Simulation summary

clean Cu(111) vs. SiOCH modelled as methylated a-SiO$_{2}$ with 2.8 Si-CH$_{3}$/nm² and 1.4 OH/nm², initial uptake of RuO4 after the inhibitor methanesulfonic acid (100 Pa; a full layer wherever it stays), at 10 Pa precursor by transition-state theory on r2SCAN+rVV10 (no better than guessing on published processes) (remark: this method missed its lab check on sticking probabilities; first steps on ideal surfaces, not a film's selectivity; one patch of a glass that a learned potential made; the slab may have a lower form; this approach missed its lab check on selectivity; uptake on Cu(111) is rough; uptake on SiOCH may be too low) → lg of the substrate-to-substrate uptake rate ratio, Cu(111) divided by SiOCH, T = 150 °C 0.0, lg of the substrate-to-substrate uptake rate ratio, Cu(111) divided by SiOCH, T = 250 °C 0.2